DFT results

HISS run on (100)-oriented RhCaSi surface (P4/nmm, #129), 6.1 Å film (remark: doubtful: it includes the strain energy of another functional's geometry) finished: surface energy = 1.27 J/m²
r2SCAN+rVV10 run on beta-RbCrCl3 (C2/m), (110) surface, 12.0 Å film (remark: not the ground state; doubtful: it includes the strain energy of another functional's geometry) finished: surface energy = 0.16 J/m²
r2SCAN run on (100)-oriented β-PtO2 surface, 11.2 Å film finished: surface energy = 1.96 J/m²
HSE06 run on (100)-oriented Cu2MoTi5 surface (I4/mmm, #139), 4.4 Å film (remark: doubtful: it includes the strain energy of another functional's geometry) finished: surface energy = 2.00 J/m²
PET-OMat-S (machine-learned potential) run on (001)-oriented Al3V2 surface (P4_132, #213), 6.6 Å film finished: surface energy = 1.74 J/m²
r2SCAN run on BaAgGaGe2 (I-4m2), (100) surface, 6.9 Å film finished: surface energy = 0.68 J/m²
r2SCAN run on (101)-oriented ZnSr4 surface (I4/m, #87), 14.9 Å film finished: surface energy = 0.54 J/m²
HSE06 run on (11-20)-oriented AlZnAsS surface (R3m, #160), 9.8 Å film finished: surface energy = 0.61 J/m²
EAM (force field) run on (110)-oriented W4Ti surface (I4/m, #87), 5.0 Å film finished: surface energy = 3.18 J/m²
LDA run on (110)-oriented SnIn2Se surface (I-42d, #122), 6.7 Å film (remark: doubtful: it includes the strain energy of another functional's geometry) finished: surface energy = 0.49 J/m²
LDA run on (100)-oriented IrUSi3 surface (I4mm, #107), 6.2 Å film finished: surface energy = 1.75 J/m²
r2SCAN run on (001)-oriented NiPd2VGe2 surface (P2_1/m, #11), 14.4 Å film finished: surface energy = 1.51 J/m²
PET-OMat-S (machine-learned potential) run on (10-10)-oriented AgMgCl3 surface (P-31m, #162), 5.7 Å film finished: surface energy = 0.21 J/m²
PBEsol run on (100)-oriented PdCoP surface (P4/nmm, #129), 7.1 Å film finished: surface energy = 1.90 J/m²
PBEsol run on L12 TiIr3 (Pm-3m), (111) surface, 11.1 Å film finished: surface energy = 2.88 J/m²
r2SCAN+rVV10 run on (100)-oriented Ag2Ba4O surface (P2_1/m, #11), 14.6 Å film (remark: doubtful: it includes the strain energy of another functional's geometry) finished: surface energy = 0.61 J/m²